First-principles data

Formula; Symmetry; Case; Method; Result
TiPd3; P63/mmc; -; PBEsol; "resistivity scaling figure of merit ρ0 × λ 28.5 10⁻¹⁶ Ω m²; best-axis ρλ product 17.9 10⁻¹⁶ Ω m²; ρλ along the worst axis 40.5 10⁻¹⁶ Ω m²; signed spin polarisation of the current (majority +, minority −) 0.00 %"
BAs; P42/mnm; carriers: holes; a model fitted to full electron-phonon transport (PBEsol, on bands fitted to HSE06's, with spin-orbit coupling); p-type PF_max (averaged over directions, model fitted to full electron-phonon matrix elements) 68 μW/(cm K²)